Computed values

We ran ωB97M-V/SMD//B3LYP-D4 on the third TS in the oxidation of the In-Sb linkage of In(OH)₂(H₂O)-SbH₂ (cluster model of InSb) by Br₂ in water (3 further explicit waters, etchant at 1 mol/L, multistep oxidation; at this point: In-Sb breaks) and found that its WBI of the In–Sb bond to the leaving group is 0.16, its central In atomic charge (IAO) is 1.62 e and its IAO partial charge of the leaving antimony atom is 0.71 e.
When the first TS on the In–Sb cleavage pathway for water attack on the InSb model cluster In(OH)₂(H₂O)-SbH₂ in aqueous solution (3 further explicit waters, in pure water, hydrolysis; at this point: 2 In-O bonds form and In-Sb breaks) is calculated with ωB97M-V/SMD//B3LYP-D4, the WBI of the In–Sb bond to the leaving group is 0.21, the central In atomic charge (IAO) is 1.50 e and the IAO partial charge of the leaving antimony atom is -0.43 e.